First-principles data

We ran DFT-PBEsol on Pb incorporated on the La sublattice in double perovskite MgLa2GeO6 (1 out of 6) and found that its ΔE_sub is 7.26 eV.
We ran DFT-r2SCAN on Cl incorporated on the S sublattice in P1 S1 Se2 Y4 [P2/m] (1 out of 4) and found that its ΔE_sub is 1.82 eV.
We ran r2SCAN+SOC on Sb incorporated on the P sublattice in C1 N1 P2 Ti4 [P-3m1] (1 out of 8) and found that its ΔE_sub is 2.41 eV.
We ran SevenNet-0 (machine-learned potential) on vanadium incorporated on the Mn sublattice (site 1 of 3) in Ga1 Mn1 [R-3m] (1 out of 13) and found that its ΔE_sub is -0.60 eV.